[RPBE ΔSCF on r²SCAN+rVV10 geometries] Ir(111) (clean surface), surface Ir atom (bonded to 9 Ir, and to Si of the adsorbate; 0.1 Å above the adsorbate-free surface's top heavy atom; one of 2 alike) beside the adsorbed product of the step SiMe3* → SiMe2* + Me* (earlier: SiMe3(NMe2) dissociates at its bond to NMe2), adsorbate coverage of 0.98 per nm² (remark: its lab check passed, but had no case like this; the product may have lower forms): Ir 4f7/2 binding energy (referenced to the Fermi level, calibrated to one measured line) = 60.38 eV, Ir 4f7/2 binding energy shift relative to the substrate peak = -0.42 eV